Calculated properties

Calculations on N substituting for S in monoclinic Mg2 S3 Zn1 (space group Cc) with r2SCAN, against HSE06's band edges yield a donor level below the CBM of 3.51 eV, an E_A − E_V of 1.00 eV and an energy separation between the deepest defect level and the nearest band edge of 1.00 eV.
With r2SCAN+rVV10, we obtain for rhombohedral Ge1 In1 Te1 (space group R-3m) (orbitals: Ge In Te) a proportion of tellurium p states at the top of the valence band of a free-standing single layer of 49 %, a Ge s-projected share of the lowest unoccupied states of the isolated monolayer of 54 %, a Ge p-orbital character of the CBM in the freestanding monolayer of 34 %, an In s-projected share of the lowest unoccupied states of the isolated monolayer of 1 %, an In p-orbital character of the CBM in the freestanding monolayer of 1 % and a Te s-projected share of the lowest unoccupied states of the isolated monolayer of 0.00 %.
Calculations on La2IrGa (space group P21/m) with r2SCAN+rVV10 yield a calculated density of 8.68 g/cc, a decomposition energy ΔE_d (compound minus competing phases) of 44 meV/atom, a cohesive energy (E_coh) of 5.49 eV/atom and a N(E_F) of 0.81 per eV per atom.
With derived from HSE06, and from the study of doping limits (r2SCAN, against HSE06's band edges), we obtain for Al4C2SeS (space group P21) an energy difference between the n-type and p-type doping limits of 2.21 eV.
With DFT (PBEsol), we obtain for Tb2MgGe2 (space group P4/mbm) a calculated density of 7.41 g/cc, a decomposition energy ΔE_d (compound minus competing phases) of -33 meV/atom and a N(E_F) of 0.33 per eV per atom.
With DFT (r2SCAN), we obtain for monoclinic Ca3 Na2 O10 Si3 (space group C2/c) a formation energy from the elements of -3.07 eV/atom.
Calculations on tetragonal Be1 Cu2 Ge1 Se4 (space group I-42m) with DFT (r2SCAN) yield a calculated density of 5.37 g/cc, a decomposition energy ΔE_d (compound minus competing phases) of 36 meV/atom and a cohesive energy (E_coh) of 3.63 eV/atom.
With B3LYP, we obtain for monoclinic Ge1 O16 Zn15 (space group Cm) a calculated band gap with SOC of 2.45 eV, a calculated density of 5.46 g/cc and a decomposition energy ΔE_d (compound minus competing phases) of 48 meV/atom.
With DFT (PBEsol), we obtain for Ca7Ga3N2 (space group Cmmm) a calculated density of 3.18 g/cc, a decomposition energy ΔE_d (compound minus competing phases) of 18 meV/atom and a N(E_F) of 0.56 per eV per atom.
Calculations on a (111) slab of antifluorite Be2C with r2SCAN+rVV10 yield a semi-local DFT electron affinity (EA) of 1.95 eV and a semilocal ionization energy of 3.45 eV.
With the study of adsorption in HSE06 (starting from r2SCAN+rVV10's structures), we obtain for a (11-20) slab of trigonal Hf1 N2 Zn1 (space group P3m1) a DFT-HSE06 adsorption energy of atomic oxygen of 1.45 eV, a DFT-HSE06 adsorption energy of atomic sulfur of -0.44 eV and a HSE06 adsorption energy of O relative to that of S of 1.89 eV.
Calculations on Hf3TaAl2C2 (space group P3m1) with DFT (LDA) yield a formation energy from the elements of -0.70 eV/atom.
With r2SCAN+rVV10, we obtain for orthorhombic Mg1 S1 Te2 Zn2 (space group Imm2) a calculated density of 4.65 g/cc, a decomposition energy ΔE_d (compound minus competing phases) of 74 meV/atom and a cohesive energy (E_coh) of 3.06 eV/atom.
Calculations on monoclinic Ba2 O8 V2 Zn1 (space group P2_1/c) with r2SCAN+U yield a calculated density of 4.78 g/cc and a decomposition energy ΔE_d (compound minus competing phases) of -6 meV/atom.
With RPBE, we obtain for a (001) slab of tetragonal Bi3 Tb4 Te1 (space group I4/mmm) (remark: on the TbBi side of (001), O next to Tb, H to Bi and Tb) a RPBE activation energy for H2O dissociation from the gas phase of 0.44 eV, a dissociation barrier of adsorbed H2O (RPBE) of 0.99 eV and a DFT-RPBE transition state energy for dissociative chemisorption of H2O of 0.441 eV.
With DFT (r2SCAN), we obtain for trigonal Al16 Ca1 O64 Si16 Sr7 (space group P-3) an atomic volume of 13.6 Å^3/atom.